First-principles data

The (11-2) surface of KNd2NbO6 [P21/c] was studied in r2SCAN, where its surface formation energy equals 0.89 J/m2.